Calculated properties

| crystal | space group | functional | theoretical band gap [eV] |
|---|---|---|---|
| sodium zinc antimonide | P4/nmm | r²SCAN | 0.0 |
| RbLi2YF6 | P4/n | PBE | 6.1 |